formula  system  theory  remark  ²⁹Si isotropic hf coupling (A$_{xx}$ + A$_{yy}$ + A$_{zz}$)/3 [MHz]  ²⁹Si anisotropic HFCC A$_{aniso}$ (A∥ = A$_{iso}$ + 2A_aniso) [MHz]
3C-SiC  $\mathrm{B_{C}}$-$\mathrm{N_{C}}$ complex, 3C polytype, charge +1, spin 1/2, about Cs symmetry, nucleus: Si with 2 C at 1.87 Å, 1 B at 1.91 Å and 1 N at 1.92 Å, 1.91 Å from the atom with the most spin  hybrid DFT (HSE06)  the isotropic part lacks core polarization  24.7  0.41